r²SCAN run on Ba2BiCmO6 (P21/c, #14) finished: maximum integrated spin magnetization within an atomic sphere = 6.25 Bohr magnetons, total energy of the lowest non-AM ordering minus that of the lowest AM ordering = -0.6 meV per magnetic atom
r2SCAN+rVV10 run on C2H2KN9 (P21/c, #14) finished: nearest-neighbour N–H distance = 1.01 Å, shortest N–N bond length = 1.28 Å, nearest-neighbour C–N distance = 1.32 Å, nearest-neighbour K–N distance = 2.76 Å
r2SCAN+U+rVV10 run on TiCl3 (C2/m) finished: valence band DOS mass = 9.3 m_0, effective density of states for holes at T = 300 K = 7.1e+20 cm⁻³, separation of the two highest valence bands in the VBM spin channel = 0.01 eV
r2SCAN+U+rVV10 run on Tl3In3VBr8 (R-3m, #166) finished: ΔEf = -0.84 eV atom⁻¹
r2SCAN+U run on MgCr2O6 (Amm2, #38) finished: 3d-projected electron count per Cr site in the occupied bands = 3.9, occupied Cr 3d band center relative to the valence band maximum = -3.58 eV, 2p-projected electron count per O site in the occupied bands = 4.8, occupied O 2p band center relative to the valence band maximum = -2.88 eV
HSE run on TaO2Br (Cmcm) finished: theoretical band gap = 2.80 eV
r²SCAN run on MnFeCoAl (F-43m, #216) finished: nearest-neighbour Fe–Al distance = 2.49 Å, nearest-neighbour Mn–Co distance = 2.49 Å, nearest-neighbour Mn–Fe distance = 2.49 Å
r2SCAN+U run on CrTaO4 (P21/c, #14) finished: me* at 4° from c = 0.45 m_0, effective mass of electrons along the crystallographic b axis = 0.89 m_0, conduction-band effective mass 4° off the bc-plane normal = 6.0 m_0